Calculated properties

PBE+D3(BJ) run on Hf1 Pt1 Se2 Te2 in Pm, No. 6 finished: mean Pt-site bond distance (CN = 6) = 2.665 angstrom
rVV10 run on Pt1 Se4 Ti1 in P2/m, No. 10 finished: mean Pt-site bond distance (CN = 6) = 2.581 angstrom
rev-vdW-DF2 run on Pt1 Se4 W1 in P2/m, No. 10 finished: mean Pt-site bond distance (CN = 6) = 2.553 angstrom
PBE+D3(BJ) run on ordered TaPtS₂.₅Se₁.₅ in Pm, No. 6 finished: mean Pt-site bond distance (CN = 6) = 2.491 angstrom
PBE+D3(BJ) run on Pt1 S4 Se2 W2 in Cm, No. 8 finished: mean Pt-site bond distance (CN = 6) = 2.429 angstrom
PBE+D3(BJ) run on Hf1 Pt1 S4 in P2/m, No. 10 finished: mean Pt-site bond distance (CN = 6) = 2.423 angstrom
GGA-PBEsol run on Co2 Ir1 Pt1 Si4 in Pm, No. 6 finished: mean Pt-site bond distance (CN = 6) = 2.469 angstrom